Relaxed structures from a DFT study of the reaction Y-O-H* + Sn(NMe2)4 → Y-O-Sn(NMe2)3* + HNMe2 (next cycle's ligand exchange; following O-H* + YCp3 → O-Y(C5H5)2* + CpH and then O-Y(C5H5)2* + H2O → O-Y(C5H5)(OH)* + CpH and then O-Y(C5H5)(OH)* + H2O → O-Y(OH)2* + CpH; the grafted Y is bonded to three O and one OH of the surface) on α-cristobalite SiO2(101) with 4.9 single silanols per nm²

They can include metastable forms, forms that only their symmetry keeps from distorting, and reference structures, such as a clean host or a free molecule. Many lattices were held, and may come from another functional. Learned potentials proposed many of the starting structures, and made any amorphous part.

A slab (6 C, 34 H, 3 N, 66 O, 32 Si, 1 Sn and 1 Y atoms), relaxed in r2SCAN+rVV10 with the first 40 atoms held:
143
Lattice="12.8567 0 0 -2.0524 12.6918 0 0 0 27.5" pbc="T T F"
H 7.08 2.814 6
H 3.353 5.987 6
H -0.375 9.16 6
H 8.755 12.333 6
H 1.73 0.184 6.474
H 10.859 3.357 6.474
H 7.132 6.53 6.474
H 3.405 9.703 6.474
O 5.86 1.102 7.332
O 2.133 4.275 7.332
O 11.262 7.448 7.332
O 7.535 10.621 7.332
Si 6.589 2.542 7.355
Si 2.862 5.715 7.355
Si -0.866 8.888 7.355
Si 8.264 12.061 7.355
Si 2.254 0.294 7.843
O 9.266 0.518 7.774
Si 11.383 3.467 7.843
O 5.539 3.691 7.774
Si 7.656 6.64 7.843
O 1.812 6.864 7.774
Si 3.929 9.813 7.843
O 10.942 10.037 7.774
O 0 2.816 7.898
O 9.129 5.989 7.898
O 5.402 9.162 7.898
O 1.675 12.335 7.898
Si 5.232 0.017 8.345
O 2.383 1.84 8.29
Si 1.505 3.19 8.345
O 11.512 5.013 8.29
Si 10.634 6.363 8.345
O 7.785 8.186 8.29
Si 6.907 9.536 8.345
O 4.058 11.358 8.29
O 7.806 2.577 8.414
O 4.078 5.75 8.414
O 0.351 8.923 8.414
O 9.48 12.096 8.414
Si 9.104 1.72 8.847
Si 5.381 4.895 8.845
O 10.409 2.672 8.866
O 6.681 5.853 8.864
Si 1.649 8.063 8.859
O 2.954 9.016 8.866
Si 10.777 11.242 8.857
O -0.77 12.187 8.867
O 5.238 0.625 9.844
O 1.562 3.812 9.828
O 10.682 7.003 9.824
O 6.924 10.167 9.831
O 8.881 1.148 10.34
O 5.215 4.307 10.336
O 1.449 7.477 10.355
O 10.532 10.726 10.371
O 0.148 2.093 11.233
O 9.231 5.311 11.207
Si 4.607 0.367 11.309
Si 0.913 3.523 11.269
Si 10.02 6.726 11.26
O 5.463 8.517 11.263
Si 6.27 9.922 11.283
O 1.786 11.635 11.314
O -0.152 4.706 11.572
O 9.001 7.926 11.608
O 5.273 11.138 11.641
O 3.591 1.573 11.68
Si 9.42 1.34 11.852
Si 5.701 4.53 11.861
Si 1.927 7.652 11.896
Si 11.061 10.855 11.897
O 10.887 0.688 12
O -0.335 10.198 12.005
O 7.171 3.907 12.12
O 3.407 7.037 12.109
O 9.569 2.905 12.245
O 5.823 6.098 12.236
Si 8.72 4.274 12.348
O 2.02 9.2 12.323
O 5.786 0.401 12.423
Si 12.404 1.103 12.373
O 2.059 3.575 12.403
O 11.174 6.703 12.397
Si 4.943 7.448 12.369
O 7.443 9.902 12.398
Si 1.189 10.592 12.427
O -1.667 12.399 12.41
Si -0.367 5.817 12.727
O 8.388 0.595 12.844
Si 3.397 2.736 12.811
O 4.648 3.769 12.806
O 0.901 6.813 12.841
Si 8.764 9.044 12.756
Si 5.08 12.269 12.791
O 10.026 10.051 12.857
O 12.511 1.9 13.784
O 8.944 4.967 13.816
O 5.101 8.084 13.863
O 1.284 11.221 13.885
H -0.52 4.065 14.08
O -0.691 5.022 14.125
H 9.864 4.956 14.122
H 8.668 7.357 14.213
H 6.007 8.263 14.15
O 8.45 8.297 14.174
O 3.222 2.112 14.268
H 4.431 10.806 14.333
O 4.964 11.605 14.266
H 0.078 1.432 14.562
Y 2.904 0.2 15.096
H 5.91 4.103 15.247
H 1.985 3.96 15.33
H 4.179 4.431 15.263
O 0.878 0.683 15.777
C 5.103 4.587 15.814
H 5.307 5.665 15.843
H 0.2 0.132 16.178
C 1.634 4.183 16.338
H 0.573 4.44 16.296
H 1.427 2.164 16.688
H 2.195 5.024 16.749
O 3.951 0.611 16.897
N 1.832 2.985 17.188
N 4.997 4.088 17.183
H 7.107 3.769 17.343
Sn 3.967 2.399 17.591
C 6.268 4.229 17.888
H 6.494 5.298 17.999
H 0.038 3.253 18.275
C 1.105 3.11 18.469
H 6.219 3.785 18.885
H 1.485 3.97 19.023
H 1.253 2.211 19.069
H 3.905 0.167 19.528
N 4.037 2.255 19.59
H 4.092 4.329 19.914
C 3.852 0.983 20.253
C 3.984 3.395 20.474
H 2.879 0.923 20.772
H 4.633 0.816 21.009
H 3.032 3.442 21.031
H 4.792 3.358 21.221

A slab (6 C, 34 H, 3 N, 66 O, 32 Si, 1 Sn and 1 Y atoms), relaxed in r2SCAN+rVV10 with the first 40 atoms held:
143
Lattice="12.8567 0 0 -2.0524 12.6918 0 0 0 27.5" pbc="T T F"
H 7.08 2.814 6
H 3.353 5.987 6
H -0.375 9.16 6
H 8.755 12.333 6
H 1.73 0.184 6.474
H 10.859 3.357 6.474
H 7.132 6.53 6.474
H 3.405 9.703 6.474
O 5.86 1.102 7.332
O 2.133 4.275 7.332
O 11.262 7.448 7.332
O 7.535 10.621 7.332
Si 6.589 2.542 7.355
Si 2.862 5.715 7.355
Si -0.866 8.888 7.355
Si 8.264 12.061 7.355
Si 2.254 0.294 7.843
O 9.266 0.518 7.774
Si 11.383 3.467 7.843
O 5.539 3.691 7.774
Si 7.656 6.64 7.843
O 1.812 6.864 7.774
Si 3.929 9.813 7.843
O 10.942 10.037 7.774
O 0 2.816 7.898
O 9.129 5.989 7.898
O 5.402 9.162 7.898
O 1.675 12.335 7.898
Si 5.232 0.017 8.345
O 2.383 1.84 8.29
Si 1.505 3.19 8.345
O 11.512 5.013 8.29
Si 10.634 6.363 8.345
O 7.785 8.186 8.29
Si 6.907 9.536 8.345
O 4.058 11.358 8.29
O 7.806 2.577 8.414
O 4.078 5.75 8.414
O 0.351 8.923 8.414
O 9.48 12.096 8.414
Si 9.109 1.722 8.844
Si 5.38 4.893 8.847
O 10.408 2.68 8.865
O 6.679 5.853 8.863
Si 1.649 8.062 8.856
O 2.954 9.017 8.865
Si 10.778 11.237 8.855
O -0.775 12.191 8.866
O 5.288 0.638 9.834
O 1.54 3.81 9.835
O 10.671 7.01 9.82
O 6.851 10.176 9.842
O 8.94 1.137 10.34
O 5.211 4.291 10.332
O 1.448 7.456 10.338
O 10.545 10.665 10.346
Si 4.519 0.401 11.228
O 0.05 2.145 11.225
O 9.138 5.383 11.193
Si 9.976 6.769 11.248
O 1.704 11.674 11.195
Si 0.865 3.55 11.273
O 5.428 8.552 11.334
Si 6.232 9.953 11.32
O 3.548 1.653 11.516
O -0.156 4.765 11.59
O 8.981 7.994 11.577
O 5.234 11.16 11.763
Si 9.407 1.41 11.863
Si 5.653 4.527 11.869
Si 1.912 7.689 11.876
Si 11.067 10.849 11.872
O -0.333 10.205 12.045
O 3.372 7.043 12.13
O 10.846 0.761 12.186
O 9.549 2.983 12.191
O 7.128 3.923 12.167
O 5.776 6.098 12.216
O 2.04 9.251 12.215
Si 8.675 4.332 12.342
O -1.68 12.417 12.259
O 5.633 0.415 12.442
Si 12.412 1.108 12.375
O 1.986 3.532 12.438
O 11.116 6.727 12.395
Si 4.905 7.448 12.409
O 7.433 9.962 12.404
Si 1.203 10.635 12.377
Si -0.397 5.886 12.733
Si 8.752 9.092 12.746
O 8.284 0.721 12.803
Si 3.35 2.695 12.768
O 4.586 3.76 12.801
O 0.85 6.907 12.827
O 10.019 10.088 12.849
Si 5.003 12.372 12.799
O -0.184 1.796 13.839
O 8.951 5.008 13.806
O 1.433 11.303 13.791
O 5.069 8.008 13.924
H 0.737 1.745 14.136
O 3.241 1.898 14.14
H 9.877 4.984 14.094
H -0.41 4.226 14.223
O -0.721 5.138 14.152
H 8.735 7.418 14.221
H 5.96 8.251 14.203
O 8.432 8.333 14.154
O 4.745 11.894 14.349
Y 4.41 0.211 14.841
H 6.303 4.317 14.771
H 4.974 12.615 14.984
H 6.895 5.884 15.33
H 5.177 5.475 15.518
C 6.199 5.066 15.558
O 6.141 1.352 15.654
H 3.314 3.166 16.028
O 3.654 0.026 16.858
N 6.528 4.485 16.851
C 3.229 3.388 17.095
Sn 6.163 2.54 17.151
H 0.938 12.094 17.161
H 3.554 4.413 17.288
H 2.18 3.285 17.39
H 3.783 1.448 17.586
H 7.114 6.244 17.829
N 4.064 2.44 17.866
C 6.392 5.423 17.948
H 5.389 5.883 17.995
H 9.209 1.835 18.597
H 5.642 12.559 18.574
H 5.958 0.116 18.815
N 7.083 1.904 18.84
H 8.516 3.447 18.86
H 6.591 4.94 18.91
C 6.949 0.478 19.108
C 8.422 2.392 19.13
C 3.898 2.617 19.316
H 2.848 2.473 19.59
H 4.202 3.625 19.607
H 4.52 1.9 19.851
H 7.076 0.289 20.184
H 8.623 2.3 20.206

A slab (17 H, 66 O, 32 Si and 1 Y atoms), relaxed in r2SCAN+rVV10 with the first 40 atoms held:
116
Lattice="12.8567 0 0 -2.0524 12.6918 0 0 0 30" pbc="T T F"
H 7.08 2.814 6
H 3.353 5.987 6
H -0.375 9.16 6
H 8.755 12.333 6
H 1.73 0.184 6.474
H 10.859 3.357 6.474
H 7.132 6.53 6.474
H 3.405 9.703 6.474
O 5.86 1.102 7.332
O 2.133 4.275 7.332
O 11.262 7.448 7.332
O 7.535 10.621 7.332
Si 6.589 2.542 7.355
Si 2.862 5.715 7.355
Si -0.866 8.888 7.355
Si 8.264 12.061 7.355
Si 2.254 0.294 7.843
O 9.266 0.518 7.774
Si 11.383 3.467 7.843
O 5.539 3.691 7.774
Si 7.656 6.64 7.843
O 1.812 6.864 7.774
Si 3.929 9.813 7.843
O 10.942 10.037 7.774
O 0 2.816 7.898
O 9.129 5.989 7.898
O 5.402 9.162 7.898
O 1.675 12.335 7.898
Si 5.232 0.017 8.345
O 2.383 1.84 8.29
Si 1.505 3.19 8.345
O 11.512 5.013 8.29
Si 10.634 6.363 8.345
O 7.785 8.186 8.29
Si 6.907 9.536 8.345
O 4.058 11.358 8.29
O 7.806 2.577 8.414
O 4.078 5.75 8.414
O 0.351 8.923 8.414
O 9.48 12.096 8.414
Si 9.107 1.722 8.846
Si 5.383 4.896 8.842
O 10.41 2.674 8.867
O 6.679 5.858 8.862
Si 1.651 8.063 8.854
O 2.952 9.022 8.864
Si 10.776 11.236 8.853
O -0.775 12.19 8.867
O 5.284 0.635 9.838
O 10.673 7.021 9.814
O 6.879 10.206 9.824
O 1.526 3.763 9.86
O 8.905 1.147 10.344
O 5.232 4.297 10.326
O 1.471 7.444 10.333
O 10.527 10.657 10.338
Si 4.508 0.44 11.234
O 9.226 5.338 11.201
O 1.656 11.734 11.224
Si 0.891 3.551 11.332
Si 10.001 6.76 11.25
O 5.415 8.58 11.252
Si 6.24 9.964 11.284
O 0.045 2.166 11.363
O 3.591 1.724 11.533
O -0.1 4.796 11.63
O 8.96 7.948 11.584
O 5.238 11.172 11.717
Si 5.708 4.578 11.845
Si 9.409 1.378 11.863
Si 1.949 7.71 11.862
Si 11.056 10.816 11.863
O -0.34 10.166 11.999
O 10.841 0.692 12.115
O 7.168 3.942 12.138
O 5.85 6.156 12.145
O 3.412 7.079 12.135
O 2.072 9.287 12.145
O 9.56 2.938 12.238
O -1.681 12.376 12.275
Si 12.392 1.055 12.43
Si 8.719 4.314 12.356
O 11.155 6.772 12.382
Si 4.953 7.483 12.364
O 7.426 9.955 12.384
Si 1.179 10.627 12.351
O 5.626 0.424 12.452
O 2.03 3.552 12.485
Si -0.361 5.939 12.747
Si 8.732 9.064 12.736
O 8.293 0.676 12.82
Si 3.432 2.775 12.787
O 4.627 3.874 12.793
O 0.89 6.957 12.833
O 10.014 10.042 12.836
Si 4.987 12.367 12.759
O 8.966 5.006 13.813
O 1.374 11.23 13.799
O 12.581 1.65 13.931
O 5.193 8.087 13.852
H 9.882 4.981 14.13
O 8.362 8.334 14.146
O 3.482 1.988 14.167
O -0.724 5.24 14.178
H 6.113 8.102 14.153
H 8.714 7.445 14.284
O 4.582 11.902 14.292
H -0.25 4.431 14.402
H 0.258 1.125 14.547
H 5.17 11.384 14.849
Y 4.331 0.087 14.866
H 2.269 1.492 15.214
O 1.945 0.662 15.654
H 1.949 0.819 16.605
O 2.742 12.645 16.839
H 2.92 12.433 17.752

A slab (8 C, 41 H, 4 N, 66 O, 32 Si, 1 Sn and 1 Y atoms), relaxed in r2SCAN+rVV10 with the first 40 atoms held:
153
Lattice="12.8567 0 0 -2.0524 12.6918 0 0 0 30" pbc="T T F"
H 7.08 2.814 6
H 3.353 5.987 6
H -0.375 9.16 6
H 8.755 12.333 6
H 1.73 0.184 6.474
H 10.859 3.357 6.474
H 7.132 6.53 6.474
H 3.405 9.703 6.474
O 5.86 1.102 7.332
O 2.133 4.275 7.332
O 11.262 7.448 7.332
O 7.535 10.621 7.332
Si 6.589 2.542 7.355
Si 2.862 5.715 7.355
Si -0.866 8.888 7.355
Si 8.264 12.061 7.355
Si 2.254 0.294 7.843
O 9.266 0.518 7.774
Si 11.383 3.467 7.843
O 5.539 3.691 7.774
Si 7.656 6.64 7.843
O 1.812 6.864 7.774
Si 3.929 9.813 7.843
O 10.942 10.037 7.774
O 0 2.816 7.898
O 9.129 5.989 7.898
O 5.402 9.162 7.898
O 1.675 12.335 7.898
Si 5.232 0.017 8.345
O 2.383 1.84 8.29
Si 1.505 3.19 8.345
O 11.512 5.013 8.29
Si 10.634 6.363 8.345
O 7.785 8.186 8.29
Si 6.907 9.536 8.345
O 4.058 11.358 8.29
O 7.806 2.577 8.414
O 4.078 5.75 8.414
O 0.351 8.923 8.414
O 9.48 12.096 8.414
Si 9.108 1.721 8.851
O 10.407 2.678 8.867
Si 5.38 4.896 8.853
O 6.681 5.853 8.863
Si 1.649 8.066 8.856
O 2.955 9.018 8.864
Si 10.78 11.236 8.856
O -0.776 12.194 8.865
O 5.268 0.616 9.842
O 1.515 3.806 9.84
O 10.631 7.008 9.825
O 6.937 10.193 9.814
O 10.572 10.651 10.347
O 8.92 1.152 10.355
O 5.206 4.352 10.361
O 1.441 7.501 10.354
Si 4.47 0.465 11.232
O 5.384 8.584 11.203
Si 6.207 9.976 11.225
O -0.048 2.216 11.251
Si 0.82 3.59 11.279
O 9.119 5.396 11.252
Si 9.936 6.797 11.26
O 1.593 11.773 11.28
O 3.572 1.778 11.45
O 5.196 11.219 11.486
O -0.159 4.846 11.577
O 8.93 8.022 11.582
Si 9.337 1.405 11.899
Si 5.603 4.609 11.911
Si 1.873 7.774 11.894
Si 11.02 10.888 11.89
O 10.784 0.789 12.242
O 7.066 4 12.235
O 3.342 7.156 12.171
O 1.992 9.339 12.234
O -0.389 10.266 12.185
O -1.741 12.467 12.215
O 9.433 2.973 12.258
O 5.731 6.187 12.262
O 5.605 0.446 12.436
Si 12.352 1.151 12.392
Si 8.622 4.363 12.405
O 11.088 6.795 12.396
Si 4.883 7.555 12.364
O 7.333 9.992 12.385
O 1.929 3.544 12.454
Si 1.151 10.717 12.473
Si -0.424 5.954 12.729
Si 8.669 9.138 12.731
Si 4.941 12.298 12.651
O 8.213 0.651 12.809
Si 3.324 2.744 12.757
O 4.507 3.869 12.822
O 0.816 6.985 12.84
O 9.923 10.149 12.834
O 5.116 8.303 13.804
O -0.212 1.796 13.864
O 8.912 5.031 13.868
O 1.449 11.349 13.893
H 4.627 10.547 14.026
H 0.715 1.742 14.144
O 3.256 1.864 14.07
H 9.843 5.025 14.143
O -0.773 5.207 14.14
H 6.034 8.309 14.117
O 8.302 8.406 14.143
O 4.623 11.518 14.054
H -0.375 4.34 14.285
H 8.666 7.525 14.29
H 7.25 1.338 14.801
Y 4.553 0.25 14.879
H 10.193 1.847 15.165
O 6.42 1.382 15.292
H 8.687 2.689 15.575
C 9.455 2.013 15.964
H 3.34 2.21 16.114
H 3.462 9.944 16.075
H 6.35 3.561 16.2
H 5.092 10.639 16.181
H 8.601 12.349 16.154
N 8.88 0.742 16.381
O 3.743 1.514 16.654
C 4.135 10.552 16.697
H 9.98 2.542 16.78
C 7.843 12.552 16.925
N 3.544 11.881 16.964
H 4.595 1.94 17.187
H 7.409 11.591 17.219
Sn 7.04 0.735 17.322
C 6.152 3.682 17.266
H 5.302 4.369 17.383
H 4.303 9.993 17.625
H 7.022 4.153 17.745
H 1.775 11.027 17.744
H 10.425 0.274 17.801
N 5.823 2.386 17.868
C 2.566 11.725 18.056
H 2.09 12.674 18.297
H 3.025 11.318 18.967
H 5.167 10.848 19.246
N 7.563 0.23 19.277
C 5.474 2.55 19.279
H 4.531 3.108 19.357
H 8.303 2.195 19.476
H 6.851 11.284 19.591
C 5.798 11.586 19.744
H 9.511 0.941 19.805
H 5.356 1.578 19.759
H 6.238 3.108 19.836
C 8.44 1.195 19.906
H 5.6 11.505 20.826
H 8.23 1.276 20.985

A slab (8 C, 41 H, 4 N, 66 O, 32 Si, 1 Sn and 1 Y atoms), relaxed in r2SCAN+rVV10 with the first 40 atoms held:
153
Lattice="12.8567 0 0 -2.0524 12.6918 0 0 0 30" pbc="T T F"
H 7.08 2.814 6
H 3.353 5.987 6
H -0.375 9.16 6
H 8.755 12.333 6
H 1.73 0.184 6.474
H 10.859 3.357 6.474
H 7.132 6.53 6.474
H 3.405 9.703 6.474
O 5.86 1.102 7.332
O 2.133 4.275 7.332
O 11.262 7.448 7.332
O 7.535 10.621 7.332
Si 6.589 2.542 7.355
Si 2.862 5.715 7.355
Si -0.866 8.888 7.355
Si 8.264 12.061 7.355
Si 2.254 0.294 7.843
O 9.266 0.518 7.774
Si 11.383 3.467 7.843
O 5.539 3.691 7.774
Si 7.656 6.64 7.843
O 1.812 6.864 7.774
Si 3.929 9.813 7.843
O 10.942 10.037 7.774
O 0 2.816 7.898
O 9.129 5.989 7.898
O 5.402 9.162 7.898
O 1.675 12.335 7.898
Si 5.232 0.017 8.345
O 2.383 1.84 8.29
Si 1.505 3.19 8.345
O 11.512 5.013 8.29
Si 10.634 6.363 8.345
O 7.785 8.186 8.29
Si 6.907 9.536 8.345
O 4.058 11.358 8.29
O 7.806 2.577 8.414
O 4.078 5.75 8.414
O 0.351 8.923 8.414
O 9.48 12.096 8.414
Si 9.109 1.719 8.848
Si 5.381 4.894 8.845
Si 10.772 11.236 8.846
O 10.407 2.68 8.866
O 6.68 5.852 8.864
Si 1.652 8.067 8.857
O 2.954 9.02 8.863
O -0.779 12.188 8.867
O 1.53 3.816 9.832
O 10.681 7.003 9.822
O 6.862 10.229 9.811
O 5.288 0.595 9.858
O 8.952 1.129 10.343
O 5.21 4.296 10.333
O 10.489 10.639 10.318
O 1.48 7.497 10.363
O 0.073 2.136 11.24
O 9.201 5.326 11.206
Si 9.99 6.739 11.245
O 5.37 8.632 11.225
O 1.585 11.67 11.154
Si 4.536 0.322 11.258
Si 0.875 3.55 11.277
Si 6.183 10.051 11.268
O 3.652 1.639 11.592
O -0.143 4.763 11.618
O 8.954 7.935 11.556
O 5.241 11.258 11.741
Si 11.016 10.801 11.836
Si 9.399 1.351 11.877
Si 5.66 4.567 11.862
Si 1.918 7.743 11.907
O -0.4 10.114 11.981
O 5.787 6.156 12.145
O 10.868 0.752 12.21
O 9.511 2.924 12.241
O 7.128 3.961 12.172
O 3.393 7.149 12.211
O -1.689 12.365 12.222
Si 4.951 7.525 12.329
O 2.001 9.304 12.29
O 7.398 9.934 12.348
Si 12.44 1.076 12.368
O 2.015 3.534 12.417
Si 8.687 4.303 12.36
O 11.13 6.745 12.393
Si 1.089 10.655 12.35
O 5.554 0.139 12.532
Si -0.384 5.906 12.739
Si 8.698 9.056 12.69
O 8.352 0.606 12.839
Si 3.388 2.731 12.789
O 4.595 3.831 12.816
O 0.869 6.919 12.835
O 9.97 10.045 12.825
Si 5.016 12.284 13.101
O -0.116 1.708 13.85
O 8.956 4.991 13.823
O 5.324 8.148 13.808
O 1.178 11.383 13.756
H 5.497 10.052 13.93
H 0.826 1.74 14.088
H 9.887 4.998 14.096
H 6.25 8.001 14.069
O 8.334 8.3 14.102
O 3.245 1.992 14.188
O -0.739 5.195 14.17
H 8.716 7.421 14.226
O 5.399 10.983 14.207
H -0.299 4.356 14.35
H 9.172 0.28 14.537
O 6.603 0.392 14.614
Y 4.366 0.203 14.71
H 3.334 9.818 14.72
H 9.137 11.818 14.733
H 7.793 10.694 15.037
C 8.309 11.577 15.408
N 9.423 0.021 15.495
H 11.091 1.317 15.653
H 1.888 9.662 15.707
C 2.963 9.876 15.742
H 9.511 2.091 15.873
H 7.181 2.404 16.021
C 10.092 1.195 16.085
Sn 5.222 11.998 16.24
H 5.519 8.972 16.27
H 3.442 9.082 16.332
N 3.181 11.209 16.336
H 8.71 11.361 16.397
H 4.167 2.236 16.627
H 7.224 8.965 16.746
O 4.324 1.297 16.78
C 7.185 2.313 17.11
C 6.204 9.218 17.083
H 10.183 1.07 17.167
H 5.306 1.158 17.153
N 6.803 0.959 17.512
H 8.171 2.605 17.494
H 6.463 3.04 17.515
N 6.084 10.608 17.471
H 1.613 10.822 17.693
C 2.665 11.137 17.708
H 5.962 8.552 17.928
H 8.075 10.645 18.222
H 2.709 12.102 18.209
H 3.221 10.401 18.311
C 7.053 10.977 18.474
H 7.085 12.06 18.619
C 6.909 0.81 18.961
H 7.892 1.128 19.34
H 4.699 12.464 19.259
H 6.152 1.431 19.464
H 6.808 10.526 19.45

A slab (8 C, 41 H, 4 N, 66 O, 32 Si, 1 Sn and 1 Y atoms), relaxed in r2SCAN+rVV10 with the first 40 atoms held:
153
Lattice="12.8567 0 0 -2.0524 12.6918 0 0 0 30" pbc="T T F"
H 7.08 2.814 6
H 3.353 5.987 6
H -0.375 9.16 6
H 8.755 12.333 6
H 1.73 0.184 6.474
H 10.859 3.357 6.474
H 7.132 6.53 6.474
H 3.405 9.703 6.474
O 5.86 1.102 7.332
O 2.133 4.275 7.332
O 11.262 7.448 7.332
O 7.535 10.621 7.332
Si 6.589 2.542 7.355
Si 2.862 5.715 7.355
Si -0.866 8.888 7.355
Si 8.264 12.061 7.355
Si 2.254 0.294 7.843
O 9.266 0.518 7.774
Si 11.383 3.467 7.843
O 5.539 3.691 7.774
Si 7.656 6.64 7.843
O 1.812 6.864 7.774
Si 3.929 9.813 7.843
O 10.942 10.037 7.774
O 0 2.816 7.898
O 9.129 5.989 7.898
O 5.402 9.162 7.898
O 1.675 12.335 7.898
Si 5.232 0.017 8.345
O 2.383 1.84 8.29
Si 1.505 3.19 8.345
O 11.512 5.013 8.29
Si 10.634 6.363 8.345
O 7.785 8.186 8.29
Si 6.907 9.536 8.345
O 4.058 11.358 8.29
O 7.806 2.577 8.414
O 4.078 5.75 8.414
O 0.351 8.923 8.414
O 9.48 12.096 8.414
Si 9.108 1.721 8.849
O 10.406 2.678 8.865
Si 5.38 4.896 8.853
O 6.68 5.853 8.861
Si 1.649 8.066 8.855
O 2.955 9.018 8.863
Si 10.779 11.236 8.855
O -0.777 12.194 8.863
O 5.27 0.613 9.843
O 1.513 3.812 9.835
O 10.638 7.013 9.821
O 6.923 10.197 9.814
O 10.567 10.65 10.344
O 8.925 1.149 10.353
O 5.212 4.344 10.357
O 1.444 7.495 10.35
Si 4.478 0.476 11.24
O 9.106 5.414 11.24
O 5.373 8.6 11.214
Si 6.2 9.991 11.232
O -0.047 2.225 11.253
Si 0.82 3.6 11.275
Si 9.934 6.809 11.251
O 1.598 11.786 11.296
O 3.579 1.791 11.439
O 5.199 11.237 11.511
O -0.163 4.856 11.569
O 8.934 8.04 11.563
Si 9.343 1.418 11.893
Si 5.605 4.608 11.907
Si 1.874 7.776 11.889
Si 11.022 10.891 11.884
O 10.787 0.802 12.249
O 9.444 2.991 12.231
O 7.07 4.004 12.244
O 5.734 6.19 12.239
O 3.341 7.156 12.173
O 1.995 9.342 12.218
O -0.387 10.266 12.168
O -1.741 12.471 12.203
O 5.611 0.467 12.444
Si 12.359 1.157 12.394
O 1.935 3.563 12.443
Si 8.627 4.375 12.393
O 11.081 6.8 12.392
Si 4.883 7.555 12.364
O 7.335 10 12.384
Si 1.151 10.717 12.473
Si -0.427 5.962 12.721
Si 8.673 9.146 12.721
Si 4.943 12.325 12.671
O 8.216 0.684 12.815
Si 3.322 2.749 12.751
O 4.513 3.869 12.823
O 0.812 6.992 12.834
O 9.926 10.155 12.832
O 5.125 8.278 13.816
O -0.194 1.793 13.867
O 8.931 5.035 13.857
O 1.433 11.323 13.906
H 0.738 1.745 14.132
O 3.232 1.866 14.057
H 9.865 5.032 14.121
O -0.778 5.212 14.132
H 6.047 8.287 14.117
O 8.307 8.398 14.126
H 4.648 10.596 14.06
O 4.677 11.564 14.094
H -0.36 4.356 14.285
H 8.692 7.526 14.279
Y 4.411 0.254 14.977
H 7.043 1.621 14.96
H 9.373 1.771 14.99
O 6.303 1.368 15.521
H 8.314 2.996 15.744
C 9.126 2.29 15.931
H 3.567 9.857 16.046
H 10.009 2.891 16.195
H 5.163 10.62 16.19
H 2.889 1.815 16.419
H 10.357 0.013 16.502
H 5.951 3.543 16.553
O 3.488 1.136 16.75
C 4.21 10.464 16.697
N 8.817 1.391 17.024
N 3.55 11.746 17.019
C 9.962 0.567 17.37
Sn 6.959 0.65 17.459
H 4.659 1.857 17.558
C 5.848 3.558 17.638
H 4.404 9.868 17.598
H 1.849 10.724 17.715
H 10.781 1.19 17.757
H 5.047 4.251 17.914
N 5.518 2.198 18.11
H 6.782 3.898 18.091
C 2.558 11.481 18.077
H 7.645 12.535 18.144
H 1.982 12.378 18.299
H 3.015 11.092 18.997
H 5.104 10.744 19.259
N 7.437 0.131 19.413
C 5.13 2.212 19.533
H 4.195 2.771 19.644
H 8.102 2.098 19.776
H 6.717 11.205 19.822
H 4.998 1.193 19.893
C 5.645 11.474 19.86
H 5.905 2.691 20.132
H 9.295 0.862 20.174
C 8.213 1.085 20.174
H 5.324 11.341 20.906
H 7.888 1.097 21.228
